| compound | symmetry | system | method | remark | result |
|---|---|---|---|---|---|
| tetragonal Ca$_{2}$Ni$_{4}$CuGe$_{3}$ | P$\bar{4}$m2, no. 115 | neutral Ni-on-Ge antisite defect (4-fold site), 30-atom cell | DFT-LDA | - | mean density of states in a window of roughly ±0.4 eV centred on E$_{F}$ 0.650 states/eV per atom |
| orthorhombic Sc$_{3}$InCr$_{2}$O$_{12}$ | Amm2, no. 38 | - | LAK | doubtful | hole effective mass m$_{h}$* harmonically averaged over directions 2.083 m0 |
| MnBe5Te6 | Cm | - | r2SCAN meta-GGA | - | calculated electronic band gap 1.5 eV |
| trigonal Cd$_{2}$SnS$_{2}$Se(11$\bar{2}$0) surface | P3m1, no. 156 | 5.9 Å film | r2SCAN+D3(BJ) | - | surface energy σ 0.7 J/m2 |